[r2SCAN meta-GGA] Y2AlGe2 (P4/mbm): color coordinate L* = 79, CIELAB red-green coordinate a* = 1, CIELAB b* = -1, C*ab = 1